{"compound": "rock-salt PbSe", "space_group": "Fm-3m", "system": "-2% biaxial strain in the (111) plane", "lab value": "unstrained PbSe (Fm-3m): zone-centre TO phonon 5.4 meV (far-infrared reflection)", "method": "DFT-PBEsol", "remark": "without LO-TO splitting", "highest phonon wavenumber at q = 0 (without LO–TO splitting) [1/cm]": 63}